Task: estimate the DFT-r2SCAN result for the (100) surface of SrAuIn (Pnma) (ending in Sr over In).
Answer: surface energy γ 0.82 J/m^2